[ωB97X-D3(BJ)] the product complex of the gas-phase reaction Mo(N(CH3)2)4 + Si(OH)(NH2)3 → Mo(OSi(NH2)3)(N(CH3)2)3 + HN(CH3)2, singlet; second reactant: a molecular model of a silanol on nitride; surface modeled: silicon nitride (remark: spin-contaminated): Mo–N distance (bond broken in the reaction) = 2.39 angstrom, Mayer bond order (MBO) of the Mo–N bond cleaved during the reaction = 0.32, H–O distance (bond broken in the reaction) = 2.13 angstrom, Mayer bond order (MBO) of the H–O bond cleaved during the reaction = 0.02, Mo–O distance (bond formed in the reaction) = 2.12 angstrom, Mayer bond order (MBO) of the Mo–O bond created during the reaction = 0.58
[LDA] bilayer of boron phosphide on WSSe (Se-W-S from the bottom) midway between AbA Ba and AbA Cb stacking, anion positions in capital letters, lowest plane first, strained to remove the lattice mismatch (remark: not checked against measurements): ΔE relative to AbA Ba stacking = -4.42 meV per unit cell, interlayer distance between facing atomic planes = 3.352 angstrom, potential step ΔV (upper minus lower vacuum) = -544.0 mV
[rev-vdW-DF2//r2SCAN+rVV10] adsorbed AsH₃ on a bare β-Si₃N₄ (0001) surface, coverage 0.67 × 10¹⁴ cm⁻², molecular state (remark: not checked against measurements; the surface is metastable, as it has a lower form; at best metastable, as a reacted form is lower in r2SCAN+rVV10): adsorption energy (negative if bound) = -1.39 eV
[LC-ωPBE-D3(BJ)/SMD//B3LYP-D4] Si–O bond cleavage in the low-k organosilicate cluster model Si(CH₃)₂(OH)–OSiH₃ by HF with HCl in aqueous solution, microsolvated by 3 additional H2O, c(preassociated etchant) = 1 mol/L, competing associative path, not the lowest path found (remark: this method missed its lab check): maximum Gibbs energy rise from the reactants or any minimum to a later transition state at 25 °C = 66.5 kJ mol⁻¹
[rev-vdW-DF2 with HSE06 band edges] Ga7AlAs8 (F-43m), Mn on Al's site, an ordered alloy, with the pure elements as reservoirs (remark: not checked against measurements): formation energy (EF = Eg/2) = 1.49 eV, equilibrium charge state for a mid-gap Fermi level = -1 e
[r²SCAN] amorphous Ga-Zn oxide (Ga:Zn = 1:1), O atom (bonded to 2 Ga and 1 Zn; to 2 Ga and 2 Zn without the defect; 3.06 Å from the defect) at an O vacancy holding one H (charge +1; as H on metal; the missing O was bonded to 2 Ga and 1 Zn; nearest metals Ga at 1.6 Å, Ga at 2.0 Å, Zn at 2.5 Å, Zn at 3.1 Å and Zn at 3.3 Å) (remark: such values missed their lab check; a learned potential made the glass): ¹⁷O NMR quadrupolar coupling parameter C_Q = 5.24 MHz, EFG asymmetry parameter η = 0.42
[r2SCAN on HSE06 geometries] HfO2 (Pca21), Al on Hf's site next to F on O's site, charge +1, spin 1/2, on the O site with 3 Hf at a mean 2.10 Å, about C1 symmetry, nucleus: Hf with 7 O at 2.01 to 2.30 Å, 2.3 Å from the atom with the most spin (remark: a lower, rearranged state exists; the electron may be partly the host's own; the isotropic part lacks core polarization): isotropic component of the ¹⁷⁷Hf hyperfine tensor = -8.66 MHz, axial part (A∥ − A_iso)/2 of the ¹⁷⁷Hf hyperfine tensor = -0.21 MHz
[r²SCAN] Ga-Zn-O in the amorphous phase (Ga:Zn at. ratio 1:2), O atom (bonded to 4 Zn at 1.92 to 2.10 Å), undefected host, quenched structure no. 5 (remark: such values missed their lab check; a learned potential made the glass): ¹⁷O NMR quadrupolar coupling parameter C_Q = 2.61 MHz, EFG asymmetry parameter η = 0.80
[optB88-vdW//rev-vdW-DF2] the reaction HfH(cyclo[CCHCHCHCH])(NH)* → Hf(cyclo[CCHCHCHCH])(NH)* + H* on Hf/N-terminated HfN(100) (remark: the same calculation in rev-vdW-DF2 missed its lab check): Ea from the adsorbed reactant = 1.28 eV
[r2SCAN with HSE06 band edges + a hydrogenic model with r2SCAN's band mass] argutite (germanium dioxide), K interstitial defect (Kᵢ) (remark: a lower state may be missing; the host's gap may be too narrow): (+/0) thermodynamic transition level above the valence band edge = 3.73 eV, (+/0) thermodynamic transition level below the conduction band edge = 0.02 eV
[r2SCAN on HSE06 geometries] bixbyite In2O3 (Ia-3), Zn on In's site next to Zn on In's site, charge -1, spin 1/2, on the In site with 6 O at a mean 2.18 Å and the In site with 6 O at a mean 2.19 Å, about C1 symmetry, nucleus: O with 3 In at 2.15 to 2.21 Å and 1 Zn at 2.25 Å, 2.53 Å from the atom with the most spin (remark: this charge is never the stable one): quadrupolar coupling constant χ of oxygen-17 = -2.64 MHz, spin density integrated over the atom's Voronoi cell = 0.202 electrons
[binary-encounter-Bethe (BEB) theory on Hartree-Fock orbitals with an ωB97M-V threshold] gaseous AuCl2, name: gold dichloride (remark: not checked against measurements): σ_ion (total, electron impact, 12 eV) = 0.0677 Å², σ_ion (total, electron impact, 15 eV) = 1.06 Å²
[r²SCAN] amorphous In-Ga-Zn oxide (In:Ga:Zn = 2:1:3), Zn atom (with a share of the trapped electrons; neighbours O at 1.92, 1.97 and 1.97 Å; nearest metal In at 2.80 Å; 4.25 Å from the defect) at interstitial H (charge -1; as a hydroxyl; nearest metals Zn at 2.5 Å, In at 2.7 Å, Zn at 2.7 Å, Zn at 2.8 Å and In at 3.1 Å) (remark: a learned potential made the glass; metals trap two of the electrons, and in HSE06 such forms are almost never as stable as charge +1; includes a lasting rearrangement of the glass): ns(defect) − ns(no defect) within the same atom's sphere = 0.05
[r2SCAN+rVV10] (100) surface of rock salt (Fm-3m) GaN, with H2O at Δμ = -1.5 eV (relative to the free molecule, 0 K), most stable termination located (remark: not checked against measurements): areal density of H2O = 5.6 H2O per nm²
[r²SCAN] tetragonal copper dialuminide (I4/mcm), free-standing (100) slab, 0.8 nm thick,, 8-atomic-layer slab with two Al-terminated surfaces, each cleaved 1.09 Å above the underlying Al layer, top side carrying an ordered O adlayer of 3.5 × 10¹⁴ atoms/cm² (remark: not checked against measurements; partly reconstructed from the ideal cut): adsorption energy per O atom relative to ½ O₂ (negative = bound, no ZPE) = -4.39 eV
[r²SCAN] In-Zn-O in the amorphous phase (In:Zn at. ratio 5:1), O atom (bonded to 3 In and 1 Zn; 3.48 Å from the defect) at interstitial H (charge +1; as a hydroxyl; nearest metals Zn at 2.5 Å, In at 2.6 Å, In at 2.6 Å, In at 3.0 Å and Zn at 3.2 Å) (remark: such values missed their lab check; a learned potential made the glass): ¹⁷O NMR quadrupolar coupling parameter C_Q = 1.87 MHz, EFG asymmetry parameter η = 0.40